DFT results

tetragonal Np3ThO4Se4 (space group I4mm)
functional: r2SCAN meta-GGA
max. atomic spin moment m_s: 3.189 μB

tetragonal Al5Ni2PtCo2 (space group P4/mmm), (110)-oriented surface, film thickness 4.0 Å
functional: r2SCAN+rVV10
vacuum work function: 4.90 eV

LaPdGaAl (space group R3m), (11-20) surface, 4.2 Å film
functional: r2SCAN+SOC
surface energy: 1.28 J/m²

Ta2W2MoRu5 (space group P2/m), neutral Ta vacancy, 30-atom cell, from the pure elements
functional: r2SCAN meta-GGA
defect formation energy: 1.78 eV

tetragonal Pd4RhCa5 (space group P4/mmm), (101)-oriented surface, film thickness 10.3 Å
functional: HSE06 hybrid DFT
remark: doubtful: it includes the strain energy of another functional's geometry
surface energy: 0.93 J/m²

CuBC4N4 (space group P-43m), Al substituting for N, 1 in 16
functional: DFT-LDA
total spin magnetic moment of the cell: 2 μB
max. atomic spin moment m_s: 0.744 μB

rhombohedral TlLi2AsI6 (space group R-3), (10-10)-oriented surface, film thickness 8.3 Å
functional: DFT (PBEsol)
electron affinity (EA): 4.70 eV

tetragonal ordered SrMgSi0.5Ge0.5 (space group P4mm)
functional: r2SCAN meta-GGA
lattice constant a: 4.544 angstrom
lattice parameter c: 7.552 angstrom

AuOCl (space group R-3), H substituting for O, 1 in 12
functional: PBEsol+D3
remark: doubtful: it includes the strain energy of another functional's geometry
substitution energy: 1.05 eV

BiScS2, (010) thin film, film thickness ca. 7 Å, Miller–Bravais indices {11-20} in the hexagonal parent, La substitution at the outermost Sc positions
functional: r2SCAN meta-GGA
remark: doubtful: the cells may differ in a second way, such as a distortion that only some of them made, so their differences needn't come from the stated change
calculated min. direct gap: 0.320 eV

trigonal potassium pentavanadate (space group P31m), N-on-O substitution (N_O) (site 1 of 4), on 1 of 28 sublattice sites
functional: r2SCAN0
calculated electronic gap between occupied and empty levels: 2.371 eV
total spin magnetic moment of the cell: 1 μB
max. atomic spin moment m_s: 0.710 μB

trigonal Mn3Cr2V4 (space group P-3m1), (10-11)-oriented surface, film thickness 12.6 Å
functional: HSEsol
density of states within about 0.2 eV of the Fermi energy: 0.406 states/eV per atom

monoclinic AgLa2Si2 (space group C2/m)
functional: DFT (PBEsol)
density of states within about 0.4 eV of the Fermi energy: 0.647 states/eV per atom

tetragonal PdBaP (space group I41md)
functional: WC
density of states within about 0.2 eV of the Fermi energy: 0.601 states/eV per atom

Zn5S4Te (space group I-4)
functional: HISS
calculated bandgap energy: 3.35 eV

rhombohedral IrKSe2 (space group R-3m), (11-20)-oriented surface, film thickness 9.7 Å
functional: r2SCAN+SOC
calculated bandgap energy: 0.41 eV

orthorhombic Co4AlNiPt4 (space group Cmmm)
functional: PET-OMat-S (machine-learned potential)
remark: doubtful: the cell and its end members may not have kept one structure
mixing enthalpy with respect to Cmmm Pt4NiAl5 and Cmmm Pt4NiCo5: -11.71 meV/atom

orthorhombic GaAu2Ba5 (space group Fmmm), Li-on-Au substitution (LiAu), on 1 of 8 sublattice sites
functional: BEEF-vdW
density of states within about 0.4 eV of the Fermi energy: 1.060 states/eV per atom

hexagonal NaRb2As (space group P63/mmc), (10-10)-oriented surface, film thickness 9.3 Å
functional: HSEsol
ionization energy: 2.37 eV

rhombohedral ordered InTe0.4Se0.4S0.2 (space group R3m)
functional: r2SCAN meta-GGA
density of states within about 0.4 eV of the Fermi energy: 0.369 states/eV per atom

orthorhombic Al2NiSc (space group Cmcm), (001)-oriented surface, film thickness 16.6 Å
functional: r2SCAN meta-GGA
surface energy: 2.08 J/m²

cubic NiSc (space group Pm-3m), (110)-oriented surface, film thickness 17.7 Å
functional: DFT (PBEsol)
surface energy: 1.45 J/m²

monoclinic PtSeTe (space group C2/m), (010)-oriented surface, film thickness 4.0 Å
functional: r2SCAN meta-GGA
vacuum work function: 4.29 eV

Y5ScRh3Pd3 (space group Imm2)
functional: r2SCAN+D3(BJ)
density of states within about 0.4 eV of the Fermi energy: 0.511 states/eV per atom